Simulation summary

We ran r2SCAN meta-GGA on intermetallic CuAu4 in R-3m and found that its density is 17.15 g/cm³, its energy above competing phases is 28 meV/atom, its cohesive energy is 3.52 eV/atom and its states at Fermi level is 0.28 per eV per atom.

When AlIrBr2Cl4 in C2/c is calculated with r2SCAN+rVV10, the density is 4.57 g/cm³ and the cohesive energy is 3.62 eV/atom.

When intermetallic Ta7Ni6 in R-3m is calculated with r2SCAN meta-GGA, the density is 14.51 g/cm³, the cohesive energy is 6.70 eV/atom and the states at Fermi level is 0.955 per eV per atom.

We ran r2SCAN meta-GGA on Ti3RuO8 (titanium ruthenium oxide) in Pmmm and found that its density is 4.92 g/cm³, its energy above competing phases is 44 meV/atom and its cohesive energy is 6.33 eV/atom.

We ran r2SCAN meta-GGA on KHf5Se8 in C2/m and found that its density is 7.70 g/cm³, its energy above competing phases is 46 meV/atom, its cohesive energy is 5.25 eV/atom and its states at Fermi level is 0.30 per eV per atom.

We ran r2SCAN+U on Sr39LaCu15CdO64 in P1 and found that its density is 5.48 g/cm³ and its energy above competing phases is 47 meV/atom.

When ScZr3Si4Te4 in P4mm is calculated with DFT (PBEsol), the density is 6.40 g/cm³, the energy above competing phases is 33 meV/atom and the states at Fermi level is 0.36 per eV per atom.

We ran r2SCAN meta-GGA on La3Co4Si2B2Br in P4/mmm and found that its density is 6.40 g/cm³, its energy above competing phases is 56 meV/atom, its cohesive energy is 5.18 eV/atom and its states at Fermi level is 0.55 per eV per atom.